DFT results

According to PBEsol, the (10-11) surface of Fr2BiF6 in P-3m1 (7.6 Å film) (remark: doubtful: the average over energy may be far from the value at the Fermi level itself, and can even change the other way) has a density of states within about 0.2 eV of the Fermi level of 0.566 states/eV per atom.
According to r²SCAN, hexagonal Mg3Y3CuSi2 in P-62m has a density of states within about 0.2 eV of the Fermi level of 0.256 states/eV per atom.
At the r²SCAN level, hexagonal ScNiAl in P-62m (remark: doubtful) shows a density of states within about 0.2 eV of the Fermi level of 0.697 states/eV per atom.
At the vdW-DF2 level, tetragonal LaCuNiGe2(100) surface in P4/nmm (thickness t = 8.4 Å) shows a density of states within about 0.2 eV of the Fermi level of 0.635 states/eV per atom.